Compound	Space group	Case	Method	Remark	Result
Mg2Cd2ZnS5	Cm, no. 8	-	MACE-MPA-0 (machine-learned potential)	-	Hill-averaged shear modulus G_H 19.48 GPa; Young's modulus (Voigt–Reuss–Hill average) 52.37 GPa; polycrystalline Poisson's ratio ν (Hill average) 0.344; polycrystalline P-wave velocity 4.842 km s⁻¹; polycrystalline shear wave velocity 2.359 km s⁻¹; Θ_D (elastic) 274.8 K
Mg2Y3	P4/mmm, no. 123	-	MEAM (force field)	-	Hill-averaged shear modulus G_H 21.26 GPa; Young's modulus (Voigt–Reuss–Hill average) 55.04 GPa; elastic stiffness constant C11 66.24 GPa; elastic stiffness constant C12 33.11 GPa; elastic stiffness constant C13 37.00 GPa; elastic stiffness constant C33 55.79 GPa
Cu2FeAl	Fm-3m, no. 225	-	EAM (force field)	not the ground state	Hill-averaged shear modulus G_H 46.93 GPa; Young's modulus (Voigt–Reuss–Hill average) 125.6 GPa; elastic stiffness constant C11 160.9 GPa; elastic stiffness constant C12 114.2 GPa; elastic stiffness constant C44 74.65 GPa; polycrystalline Poisson's ratio ν (Hill average) 0.339
Hg4ZnSe2Te3	R3m	-	SevenNet-0 (machine-learned potential)	-	Hill-averaged shear modulus G_H 8.61 GPa; Young's modulus (Voigt–Reuss–Hill average) 23.95 GPa; elastic stiffness constant C11 46.56 GPa; elastic stiffness constant C12 29.14 GPa; elastic stiffness constant C13 29.29 GPa; elastic stiffness constant C33 61.52 GPa
Nb3Ru4Al	R-3m	-	r²SCAN	-	Hill-averaged shear modulus G_H 55.92 GPa; Young's modulus (Voigt–Reuss–Hill average) 156.0 GPa; elastic stiffness constant C11 369.3 GPa; elastic stiffness constant C12 197.6 GPa; elastic stiffness constant C13 182.8 GPa; elastic stiffness constant C33 360.9 GPa
Ni2CoAl3	P4/mmm	-	MACE-MPA-0 (machine-learned potential)	-	Hill-averaged shear modulus G_H 83.01 GPa; Young's modulus (Voigt–Reuss–Hill average) 215.2 GPa; elastic stiffness constant C11 242.1 GPa; elastic stiffness constant C12 145.4 GPa; elastic stiffness constant C13 144.7 GPa; elastic stiffness constant C33 232.1 GPa
Ta3Mo5	Imm2, no. 44	-	PET-OMat-S (machine-learned potential)	-	Hill-averaged shear modulus G_H 84.78 GPa; Young's modulus (Voigt–Reuss–Hill average) 226.6 GPa; polycrystalline Poisson's ratio ν (Hill average) 0.337; polycrystalline P-wave velocity 5.187 km s⁻¹; polycrystalline shear wave velocity 2.575 km s⁻¹; Θ_D (elastic) 337.3 K
Zr5In2C3	R-3m, no. 166	-	PET-OMAD-S (machine-learned potential)	-	Hill-averaged shear modulus G_H 83.49 GPa; Young's modulus (Voigt–Reuss–Hill average) 204.1 GPa; elastic stiffness constant C11 248.4 GPa; elastic stiffness constant C12 70.08 GPa; elastic stiffness constant C13 60.75 GPa; elastic stiffness constant C33 224.2 GPa
Cu2SnTe3	Imm2, no. 44	external pressure of 2 GPa	PET-OMat-S (machine-learned potential)	-	Hill-averaged shear modulus G_H 17.36 GPa; Young's modulus (Voigt–Reuss–Hill average) 47.10 GPa; polycrystalline Poisson's ratio ν (Hill average) 0.357; polycrystalline P-wave velocity 3.559 km s⁻¹; polycrystalline shear wave velocity 1.680 km s⁻¹; Θ_D (elastic) 184.7 K
Pt3PdNi4	P4mm	-	PET-OMat-S (machine-learned potential)	-	Hill-averaged shear modulus G_H 78.55 GPa; Young's modulus (Voigt–Reuss–Hill average) 209.0 GPa; elastic stiffness constant C11 328.1 GPa; elastic stiffness constant C12 138.3 GPa; elastic stiffness constant C13 171.3 GPa; elastic stiffness constant C33 239.6 GPa
Zr3FeCu	Fmmm, no. 69	-	PET-OMat-S (machine-learned potential)	-	Hill-averaged shear modulus G_H 22.40 GPa; Young's modulus (Voigt–Reuss–Hill average) 62.58 GPa; polycrystalline Poisson's ratio ν (Hill average) 0.397; polycrystalline P-wave velocity 4.332 km s⁻¹; polycrystalline shear wave velocity 1.792 km s⁻¹; Θ_D (elastic) 227.4 K
TiRuPt2Si5	P3m1	-	PET-OMat-S (machine-learned potential)	-	Hill-averaged shear modulus G_H 33.74 GPa; Young's modulus (Voigt–Reuss–Hill average) 94.46 GPa; elastic stiffness constant C11 203.4 GPa; elastic stiffness constant C12 120.0 GPa; elastic stiffness constant C13 141.0 GPa; elastic stiffness constant C33 204.3 GPa